DFT results

NbV2Ge2Si4 (Fmm2) by GGA-PBEsol → formation energy from the elements -0.4 eV per atom
ordered BiTeI$_{0.5}$Cl$_{0.5}$ (P3m1, trigonal) by LDA (remark: doubtful: it includes the strain energy of another functional's geometry) → formation energy from the elements -0.6 eV per atom
Pb$_2$Hf$_7$O$_{16}$ (R-3, rhombohedral) by GGA-PBEsol → formation energy from the elements -3.3 eV per atom
AgZn$_5$ (Cmmm, orthorhombic) by GGA-PBEsol → formation energy from the elements 0.0 eV per atom
SrCuAs (P4/nmm, tetragonal) by r²SCAN → formation energy from the elements -0.8 eV per atom
MgGeZnSe$_3$ (P3m1, trigonal) by PET-OMat-S (machine-learned potential) → formation energy from the elements -0.6 eV per atom
LiCd$_2$InTe$_4$ (I-42m, tetragonal) by GGA-PBEsol → formation energy from the elements -0.5 eV per atom
Mn$_3$Co (P6$_3$/mmc, hexagonal) by rev-vdW-DF2 (remark: doubtful: it includes the strain energy of another functional's geometry) → formation energy from the elements -0.1 eV per atom
NbWTa$_2$Te$_8$ (Pmm2, orthorhombic) by PET-OMat-S (machine-learned potential) (remark: doubtful: it includes the strain energy of another functional's geometry) → formation energy from the elements -0.3 eV per atom
In$_3$Al$_4$P$_4$Bi$_3$ (R3m, rhombohedral) by LDA (remark: doubtful: it includes the strain energy of another functional's geometry) → formation energy from the elements -0.1 eV per atom
TiRu$_3$CN$_3$ (P3m1, trigonal) by RPA@r²SCAN → formation energy from the elements 0.1 eV per atom
TaNi$_4$ (R-3m, rhombohedral) by PET-OMat-S (machine-learned potential) → formation energy from the elements 0.1 eV per atom
CuIn$_3$As$_2$Se$_2$ (P-4m2, tetragonal) by GGA-PBEsol → formation energy from the elements -0.3 eV per atom
Ta3RhCo4Ir4 (P2/m) by GGA-PBEsol → formation energy from the elements -0.5 eV per atom
RbCdCO$_3$F (P-6m2, hexagonal) by r²SCAN+D3(BJ) (remark: doubtful: it includes the strain energy of another functional's geometry) → formation energy from the elements -1.9 eV per atom
V$_4$MnRu (P4/mmm, tetragonal) by SCAN (remark: doubtful: it includes the strain energy of another functional's geometry) → formation energy from the elements -0.3 eV per atom